When the product complex (PC) for the ligand exchange TaI5(g) + GeH4(g) → TaHI4(g) + GeH3I(g) (in the singlet electronic state) is calculated with ωB97X-D3(BJ), the scissile Ta–I bond distance is 2.97 Å, the Mayer bond order of the Ta–I bond broken in the reaction is 0.48, the scissile Ge–H bond distance is 2.68 Å, the Mayer bond order of the Ge–H bond broken in the reaction is 0.03, the d(Ta–H) for the bond formed by the reaction is 1.73 Å and the Mayer bond order of the new Ta–H bond made by the reaction is 0.89.

We ran r²SCAN-D4/SMD//B3LYP-D4 on aqueous silicon–hydrogen bond oxidation in the SiH(GeH3)(OH)–H cluster model of SiGe with H2O2 as the oxidant (explicit solvation by 3 extra waters, 1 molar etchant, oxidation in more than one elementary step) (remark: this method missed its lab check; the change with temperature is unreliable) and found that its log10 of the pseudo-first-order Eyring rate constant per bond in s⁻¹ at 80 °C and 1 mol/L etchant is 0.8.

When the reaction Si-O + HBr → Si-Br + H-O of one molecule with one Si-O bond in Si40O70 model of amorphous SiOₓ with x = 1.75 (search over bonds of this kind, lowest result) is calculated with rev-vdW-DF2 on r²SCAN+rVV10 geometries (remark: the same calculation in r2SCAN+rVV10 missed its lab check on reaction energies; the glass is a bond-switching model), the ΔEr with respect to the isolated gas molecule and the empty glass host (exothermic if < 0) is -0.33 eV.

We ran HSE on interstitial Mo in monoclinic HfO2 (P21/c) (with the pure elements as reservoirs) (remark: a lower state may be missing; a hybrid suits this metal reservoir poorly; not checked against measurements) and found that its E_f(q = -1, EF = E_VBM) is 11.45 eV and its E_f(q = -2, EF = E_VBM) is 16.84 eV.

When the gas-phase dissociation ScCp2H⁻ → ScCpH + Cp⁻ is calculated with ωB97M-V//ωB97X-D3(BJ) (remark: not checked against measurements), the dissociation energy D_0 is 2.87 eV.

We ran optB88-vdW on rev-vdW-DF2 geometries on an ordered monolayer of the amine C4H11N (R-NH2 → RNH2*, R = butyl) on bare RuAl(110) (5.32 molecules per nm², 2 per cell) (remark: not checked against measurements; r2SCAN+rVV10's magnetism here may be an artefact) and found that its grafting energy per molecule from the vapour onto the ungrafted surface (favourable when negative) is -1.27 eV.

We ran rev-vdW-DF2 on the reaction Zr(CH3O)(MeCp)2(CH3)* → Zr(CH3O)(MeCp)2(CH2)* + H* on Al-terminated D023-ZrAl3(110) (remark: this method puts whole depositions too far uphill) and found that its reaction energy at infinite separation of the adsorbed species is -0.68 eV.

We ran PBE0-D3(BJ)/SMD//B3LYP-D4 on the aqueous reaction Si(NH2)3(NHSiH3) + H2O2 → NH3 + Si(NH2)2(OOH)(NHSiH3) (undissociated molecules at 1 mol/L in pure water, no explicit solvent) (remark: checked against only a few measurements) and found that its reaction free energy at 25 °C is -32.9 kJ/mol.

We ran r²SCAN on Ni on Y's site in cubic Y2O3 (Ia-3) (charge +1, on the Y site with 6 O at 2.28 Å) and found that its avg. Bader charge (6 O sites, 2.0 Å from defect center) is -1.25 e, its avg. Bader charge (6 Y sites, 3.4 Å from defect center) is 2.20 e and its avg. Bader charge (4 Y sites, 4.0 Å from defect center) is 2.20 e.

We ran RPBE at r²SCAN's lattice on a defect pair of N on the O site and Sr on the Zr site in monoclinic zirconia (C1-symmetric defect at the 3-fold O site, q = +3) and found that its average distance between the defect N atom and 2 neighboring O atoms is 1.286 Å.

When the band of the rock of BH3 bonded to Si (2 modes per cell) at the reacting site after the step B2H6(g) → BH3* + BH3(g) (at an adatom and the nearest rest atom (bare Si and bare Si)) on clean Si(111)(2×2) with adatoms (in-plane cell area of 1.5 nm²) is calculated with r²SCAN+rVV10 (remark: not checked against measurements; the product may have lower forms), the out-of-plane IR intensity per cell is 0.0 km/mol.

We ran harmonic transition-state theory on optB88-vdW//rev-vdW-DF2 on the reaction Co(acac)2* → Co(CH3C(O)CHC(CH2)O)(acac)* + H* on Co/Si-terminated CoSi(100) precovered with 14.1 Si per nm² (1.56 nm² cell, acac: acetylacetonate) (remark: the same calculation in rev-vdW-DF2 missed its lab check on clean surfaces' barriers; the surface itself rearranges; an adsorbed state may be short-lived; may be too fast, as any rise to the separated fragments isn't counted) and found that its log10 of the forward rate constant in s⁻¹ at 200 °C is 1.2, its log10 of the forward rate constant in s⁻¹ at 300 °C is 3.1 and its log10 of the forward rate constant in s⁻¹ at 400 °C is 4.5.